Simulation summary

DFT (PBEsol) gives TiIr2In (space group P4/mmm, no. 123) an elastic Debye temperature of 316.7 K.
DFT (r2SCAN) predicts that LaZnRhGe2 (space group I-4m2) has a lattice constant a of 4.207 Å and a lattice constant c of 10.71 Å.
r2SCAN+D3(BJ) predicts that W2TiVO8 (space group P2/m) (remark: not the ground state) has a density of states within about 0.4 eV of the Fermi level of 0.376 states/eV per atom, a spin polarisation near the Fermi level of 41.23 % and a largest spin moment on one atom of 1.738 μB.
HSE06@PBE predicts that Sr2HfSnO6 (space group I4/m, no. 87) has a calculated widest gap near the Fermi level of 5.923 eV and a calculated gap between filled and empty levels of 5.923 eV.
TASK predicts that ScGa3Al2P6 (space group C222, no. 21) has an electron effective mass of 0.44 electron masses.
DFT (LDA) gives KV2Br5Cl (space group Cm, no. 8) a magnetic moment of 0.56 μB per atom.
optB86b-vdW gives NbNiSn (space group F-43m, no. 216) a density of states within about 0.2 eV of the Fermi level of 1.302 states/eV per atom and a mean Fermi velocity of 2.190 10⁵ m/s.
DFT (PBEsol) predicts that the (010) face of güggenite (MgCu2O3) (14.0 Å slab) has a mean distance to the nearest neighbour of 1.958 Å, a distance between the film's outermost nuclei of 12.15 Å and a shortest distance between two atoms of 1.895 Å.
r2SCAN+rVV10 gives a freestanding sheet of WMoS2Te2 (space group Pm, no. 6) (1 monolayer) a share of 589 nm light that the free film absorbs of 12.09 % and a share of 193 nm light that the free film absorbs of 13.96 %.
DFT (LDA) gives H_i (q = 0) in Ca4Al3Si (space group Pmm2, no. 25) (supercell of 32 atoms) a density of states within about 0.4 eV of the Fermi level of 0.584 states/eV per atom.
DFT (r2SCAN) gives Ag3Te(100) (space group I4/mmm, no. 139) (10.7 Å slab) a density of states within about 0.2 eV of the Fermi level of 0.155 states/eV per atom.
PET-OMAD-S (machine-learned potential) gives SrY4Se5 (space group R-3m, no. 166) an elastic constant C44 of 58.34 GPa and a Poisson's ratio (Hill average) of 0.316.
DD-PBE0 gives Si substituting for N (next to 3 Mg and 2 Ta) in Mg2TaN3 (space group C2/c) (1 in 24) (remark: doubtful) a calculated widest gap near the Fermi level of 1.112 eV.
PBEsol+SOC gives AgCoF4(010) (space group Cmmm, no. 65) (3.6 Å slab) (remark: not the ground state) a magnetic moment of 0.65 μB per atom.
DFT (PBEsol) gives Mg5Sc3 (space group I4/mmm, no. 139) a density of states within about 0.2 eV of the Fermi level of 0.917 states/eV per atom, a shear modulus (Hill average) of 26.42 GPa, a Young's modulus (Hill average) of 67.07 GPa, an elastic constant C11 of 103.3 GPa, an elastic constant C12 of -2.55 GPa and an elastic constant C13 of 44.22 GPa.
DFT (PBEsol) gives Ti2NbRu6Al3 (space group P-3m1, no. 164) a density of states within about 0.4 eV of the Fermi level of 0.709 states/eV per atom.
DFT (LDA) predicts that Ta4CN3 (space group P-6m2, no. 187) (remark: doubtful: it includes the strain energy of another functional's geometry) has a formation energy of -1.26 eV per atom.
hybrid DFT (HSE06) predicts that BeZn3SeTe3(010) (space group Cm, no. 8) (4.1 Å slab) has an ionization energy of 6.32 eV.
optB88-vdW gives LaPdSi2 (space group Cmcm, no. 63) a density of states within about 0.4 eV of the Fermi level of 0.415 states/eV per atom.
HSEsol gives Sr2PtNiO6 (space group R-3, no. 148) a calculated smallest direct gap of 0.877 eV.
DFT (PBEsol) gives V_Al (q = 0) (site 2 of 2) in Ga4Al2N3P3 (space group P2, no. 3) (24-atom supercell, elemental reference states) a formation energy of 3.32 eV.
DFT (PBEsol) gives V_Fe (q = 0) (next to 2 Co, 4 Fe and 2 Mn) in MnFe6Co (space group I4/mmm, no. 139) (supercell of 32 atoms) a density of states within about 0.4 eV of the Fermi level of 1.139 states/eV per atom, a spin polarisation near the Fermi level of 26.91 %, a net spin moment of the cell of 63.03 μB and a largest spin moment on one atom of 2.271 μB.
rVV10 gives V_S (q = 0) (site 1 of 3) in Pb4S3Se (space group P2/m, no. 10) (supercell of 32 atoms) a calculated gap between filled and empty levels of 0.000 eV.
DFT (r2SCAN) predicts that Zn_Cu (q = 0) in PdCuZn2 (space group Fm-3m, no. 225) (supercell of 32 atoms) has a mean outward shift of the defect site's first shell of neighbours of 0.040 Å and a largest shift of a host atom of 0.040 Å.
DFT (r2SCAN) gives Sn_Ta in rhombohedral double perovskite Ba2BiTaO6 (1-in-4 replacement) a lattice constant a of 6.079 Å, a lattice constant c of 14.73 Å, a mean distance from the doped site to its 6 nearest neighbours of 2.066 Å and a change in volume per atom of -0.403 %.
r2SCAN+D3(BJ)-ATM+SOC gives a freestanding sheet of HfPt4S4Se6 (space group Cm, no. 8) (1 monolayer) (remark: doubtful: it includes the strain energy of another functional's geometry) a formation energy of -0.61 eV per atom.
GAM gives Mg2ZnN2 (space group I4/mmm, no. 139) a volume of 12.5 Å³ per atom.
BEEF-vdW gives Si_Sb in Mn2Ni9Sb (space group P4/mmm, no. 123) (1-in-4 replacement) (remark: doubtful: it includes the strain energy of another functional's geometry) a substitution energy of -0.99 eV.
HSEsol predicts that Ag_Au (next to 2 Au, 2 In and 3 Sn) in Au4InSn2 (space group Pbam, no. 55) (1-in-16 replacement) (remark: doubtful) has a density of states within about 0.4 eV of the Fermi level of 0.279 states/eV per atom.
PET-OMat-S (machine-learned potential) gives Ti5NbAl6(001) (space group Immm, no. 71) (5.9 Å slab) a surface energy of 1.59 J/m².
MS0 predicts that Ga_i (q = 0) in Ga2Al2AsSb3 (space group C2, no. 5) (supercell of 32 atoms) has a calculated widest gap near the Fermi level of 0.755 eV and a calculated gap between filled and empty levels of 0.000 eV.
DFT (LDA) gives Pd substituting for Sb in Cu3SbSe4 (space group I-42m) (1 in 4) (remark: doubtful: it includes the strain energy of another functional's geometry) a substitution energy of 0.36 eV.